First-principles data

compound  case  functional  remark  result
a-InGaZnO (In:Ga:Zn = 4:2:3)  In atom (bonded to 6 O; 3.81 Å from the defect) at interstitial H (charge -1; as H on metal; nearest metals In at 1.8 Å, In at 2.0 Å, Ga at 2.1 Å, In at 2.6 Å and In at 3.5 Å)  r2SCAN  not checked against measurements; a learned potential made the glass; usually not the lowest form at this charge; without the cell's charged background, about 0.2 eV higher per unit of positive charge; with the core hole its sign may differ  initial-state In 1s binding energy relative to the average for indium in the defect-free film 0.06 eV; initial-state In 1s core-level shift (CLS) from the same atom's binding energy in the pristine structure -0.19 eV
gas-phase dissociative ionization e⁻ + WO2Et2 → WO2Et⁺ + C2H5 + 2 e⁻  -  ωB97M-V//ωB97X-D3(BJ)  not checked against measurements  thermochemical reaction threshold ΔE(0 K) 11.51 eV